First-principles data

crystal, symmetry, case, theory, result
hexagonal Sc2AlAs3, "P-6m2, no. 187", -, PET-MAD-S 1.6 (machine-learned potential), atomic volume 20.4 A^3/atom
simple cubic Bi, Pm-3m, -, rev-vdW-DF2, density of electronic states g(E) within roughly 0.2 eV on either side of the Fermi level 0.571 states/eV per atom; average Fermi velocity 16.46 10⁵ m/s
hexagonal LuIn2Bi2As, "P-6m2, no. 187", external pressure of 1.5 GPa, PET-MAD-S 1.6 (machine-learned potential), atomic volume 34.5 A^3/atom
rhombohedral AuInO2, "R-3m, no. 166", uniaxially strained by -1% along [11-20], r2SCAN, atomic volume 14.7 A^3/atom